crystal & symmetry & system & functional & lowest optical phonon frequency at Γ (imaginary shown as negative) [cm^-1] \\
\hline
hexagonal Zr$_2$S & P6$_3$/mmc, No. 194 & +1.5% uniaxial deformation along [0001] & HSE06 & 86.32 \\
orthorhombic Pd$_3$Cs$_2$Se$_4$ & Fmmm, No. 69 & - & r²SCAN & 46.56 \\
rhombohedral ordered PbS$_{0.5}$Te$_{0.5}$ & R-3m, No. 166 & - & PET-OMAD-S (machine-learned potential) & 33.36 \\
LaIr2Zn2B & P4/mmm & - & MACE-MPA-0 (machine-learned potential) & 80.05 \\